Calculated properties

* LiGaSe2 in I-42d: LDA (remark: without LO-TO splitting) top optical phonon 365 cm⁻¹